First-principles data

| Formula | Symmetry | System | experimental value | Method | Result |
|---|---|---|---|---|---|
| AuGeZn | F-43m, #216 | - | - | SOGGA11 | density of states within about 0.4 eV of the Fermi level 0.272 states/eV per atom |
| Ga3Mg3Pd2Rh | P-62m, #189 | - | - | r2SCAN | density of states within about 0.4 eV of the Fermi level 0.389 states/eV per atom |
| C3Hf8N3 | P-1, #2 | neutral carbon vacancy (VC) (site 1 of 2), 28-atom simulation cell | - | r2SCAN | density of states within about 0.4 eV of the Fermi level 0.436 states/eV per atom |
| Ag6Al6Ca | C2/m, #12 | neutral calcium-on-silver antisite (CaAg) (site 1 of 3), 26-atom simulation cell | - | r2SCAN | density of states within about 0.4 eV of the Fermi level 0.250 states/eV per atom |
| Hf6InAl | P4/mmm | - | - | r2SCAN+rVV10 | density of states within about 0.4 eV of the Fermi level 0.775 states/eV per atom |
| InNi4Pd | F-43m, #216 | cadmium substitutional on indium (CdIn), 1 out of 4 | - | HSE06 | density of states within about 0.4 eV of the Fermi level 0.596 states/eV per atom |
| Nb7O9Sr | P4/mmm, #123 | neutral niobium vacancy (VNb) (site 1 of 3), 34-atom simulation cell | - | optB88-vdW | density of states within about 0.4 eV of the Fermi level 0.250 states/eV per atom |
| L12 FeNi3 | Pm-3m, #221 | - | ordered moment = 3.1 μB (single crystal, for Fe, 300 K, atomically ordered, neutron scattering) | PBEsol | density of states within about 0.4 eV of the Fermi level 0.863 states/eV per atom; spin polarisation near the Fermi level -59.48 %; largest spin moment on one atom 2.872 μB |
| BaSr2Zn | C2/m, #12 | - | - | r2SCAN+SOC | density of states within about 0.4 eV of the Fermi level 0.968 states/eV per atom |
| Y3Pt2Au3 | P31m | Gd substituting for Y, 1 in 9 | - | HSE06 | density of states within about 0.4 eV of the Fermi level 0.468 states/eV per atom; spin polarisation near the Fermi level 2.01 %; net spin moment of the cell 7.308 μB; largest spin moment on one atom 7.094 μB |
| B2MoNi | Pnma, #62 | - | - | HSE06 | density of states within about 0.4 eV of the Fermi level 0.194 states/eV per atom |
| As2Ni8Sn | P-1, #2 | - | - | r2SCAN+rVV10 | density of states within about 0.4 eV of the Fermi level 0.696 states/eV per atom |
| SSc2Si | Cmcm, #63 | arsenic substitutional on silicon (AsSi), 1 out of 8 | - | MS-B86bl | density of states within about 0.4 eV of the Fermi level 0.471 states/eV per atom |
| Se3Ta | P21/m, #11 | platinum substitutional on tantalum (PtTa) (site 2 of 2), 1 out of 8 | - | TM | density of states within about 0.4 eV of the Fermi level 0.298 states/eV per atom |
| MgIr4Zn2Ga | P4/mmm | - | - | HSEsol | density of states within about 0.4 eV of the Fermi level 0.288 states/eV per atom |
| As3Cu4GeSr2 | P-4m2, #115 | neutral germanium-on-arsenic antisite (GeAs) (5-fold site), 30-atom simulation cell | - | r2SCAN | density of states within about 0.4 eV of the Fermi level 0.314 states/eV per atom |